Calculated properties

BaFeIrO$_6$ (space group P312, No. 149), at 1.5 GPa by vdW-DF-cx (remark: doubtful) → calculated VBM–CBM gap 0.0 eV
ZrTaGa$_4$ (space group P6/mmm, No. 191) by WC → calculated VBM–CBM gap 0.0 eV
Hf$_3$NbN$_4$ (space group Fmmm, No. 69) by PBEsol+DMFT → calculated VBM–CBM gap 0.0 eV
BaZnGe$_2$O$_6$ (space group R$\bar{3}$, No. 148) by DSH → calculated VBM–CBM gap 6.6 eV